DFT results

Task: estimate the r2SCAN+rVV10 with HSE06 band edges result for a bilayer with phosphorene on top of MoSeS.
Answer: electron barrier from the lower sheet into the upper 0.495 eV

Task: estimate the r2SCAN+rVV10 with HSE06 band edges result for a bilayer with MoTeSe on top of MoSeTe.
Answer: electron barrier from the lower sheet into the upper -0.684 eV

Task: estimate the r2SCAN+rVV10 with HSE06 band edges result for a bilayer with In2Se3-down on top of In2Se3-up (remark: unreliable, as it has next to no gap).
Answer: electron barrier from the lower sheet into the upper 1.236 eV

Task: estimate the r2SCAN+rVV10 with HSE06 band edges result for MoS2 on WS2.
Answer: electron barrier from the lower sheet into the upper -0.356 eV